Calculated properties

compound, functional, remark, result
In adatom defect on a suspended 1T-PtSe2 monolayer, rev-vdW-DF2, -, charge state with the lowest formation energy at midgap E_F 1 e
Hf_S defect in a free-standing 1T-HfS2 monolayer, dielectric-dependent range-separated hybrid r2SCAN, a further charge may be stable; a charge is only barely stable, charge state with the lowest formation energy at midgap E_F 2 e; most positive stable charge state 2 e; lowest thermodynamically stable charge state -2 e
O_Se/V_Se complex (vacancy on the opposite side of the layer) in free-standing monolayer 2H-WSe2, dielectric-dependent range-separated hybrid r2SCAN, -, charge state with the lowest formation energy at midgap E_F 0.00 e; most positive stable charge state 0.00 e; lowest thermodynamically stable charge state -1 e
Hf adatom on free-standing monolayer 2H-WS2, r2SCAN+rVV10, -, charge state with the lowest formation energy at midgap E_F 1 e
O adatom (on Se face) on free-standing Janus 2H-MoSSe monolayer, dielectric-dependent range-separated hybrid r2SCAN, -, charge state with the lowest formation energy at midgap E_F 0.00 e; only stable charge state 0.00 e
Au on Mo's site in free-standing monolayer 2H-MoSe2, HSE06 hybrid DFT, -, charge state with the lowest formation energy at midgap E_F 0.00 e; most positive stable charge state 1 e; lowest thermodynamically stable charge state -1 e
isolated O adatom on an unsupported GaS monolayer, HSE06 hybrid DFT, -, charge state with the lowest formation energy at midgap E_F 0.00 e; only stable charge state 0.00 e
Ti_S defect in a free-standing 1T-SnS2 monolayer, rev-vdW-DF2, a further charge may be stable, charge state with the lowest formation energy at midgap E_F 1 e
Br on S's site in free-standing monolayer 1T-ZrS2, dielectric-dependent range-separated hybrid r2SCAN, -, charge state with the lowest formation energy at midgap E_F 1 e; most positive stable charge state 1 e; lowest thermodynamically stable charge state 0.00 e
Ta on Mo's site beside O on S's site in free-standing monolayer 2H-MoS2, rev-vdW-DF2, -, charge state with the lowest formation energy at midgap E_F -1 e
an adatom of In on free-standing monolayer phosphorene, rev-vdW-DF2, -, charge state with the lowest formation energy at midgap E_F 1 e
Co substituting for Mo in free-standing monolayer 2H-MoTe2, rev-vdW-DF2, -, charge state with the lowest formation energy at midgap E_F 0.00 e
C on B's site beside C on N's site in free-standing monolayer h-BN, HSE06 hybrid DFT, -, charge state with the lowest formation energy at midgap E_F 0.00 e; only stable charge state 0.00 e
Ti adatom on free-standing monolayer GeS (puckered), HSE06 hybrid DFT, -, charge state with the lowest formation energy at midgap E_F 0.00 e; most positive stable charge state 2 e; lowest thermodynamically stable charge state 0.00 e
P substituting for Se in freestanding pentagonal-structured monolayer PdSe2, rev-vdW-DF2, -, charge state with the lowest formation energy at midgap E_F 0.00 e
S on Se's site in free-standing monolayer WSSe (Janus 2H), r2SCAN+rVV10, -, charge state with the lowest formation energy at midgap E_F 0.00 e
Cl_N(inner) in freestanding 1L MoSi2N4, r2SCAN+rVV10, -, charge state with the lowest formation energy at midgap E_F 0.00 e
Cl adatom on free-standing monolayer SnS (puckered), r2SCAN+rVV10, -, charge state with the lowest formation energy at midgap E_F -1 e
Cl_Se defect in a free-standing 1T-HfSe2 monolayer, dielectric-dependent range-separated hybrid r2SCAN, -, charge state with the lowest formation energy at midgap E_F 1 e; most positive stable charge state 1 e; lowest thermodynamically stable charge state 0.00 e
isolated W adatom on an unsupported WSi2N4 monolayer, r2SCAN+rVV10, -, charge state with the lowest formation energy at midgap E_F 0.00 e
P on Sb's site in free-standing monolayer antimonene (buckled honeycomb), HSE06 hybrid DFT, -, charge state with the lowest formation energy at midgap E_F 0.00 e; only stable charge state 0.00 e
tellurium interstitial embedded in the layer of an unsupported 2H-WTe2 monolayer, rev-vdW-DF2, -, charge state with the lowest formation energy at midgap E_F 0.00 e
Sn substituting for Ga in free-standing monolayer GaTe, HSE06 hybrid DFT, -, charge state with the lowest formation energy at midgap E_F 1 e; most positive stable charge state 1 e; lowest thermodynamically stable charge state -1 e
Ge on In's site in free-standing monolayer InSe, HSE06 hybrid DFT, -, charge state with the lowest formation energy at midgap E_F 1 e; most positive stable charge state 1 e; lowest thermodynamically stable charge state -1 e
oxygen substituting for selenium in a free-standing black-phosphorus-like puckered SnSe monolayer, rev-vdW-DF2, -, charge state with the lowest formation energy at midgap E_F 0.00 e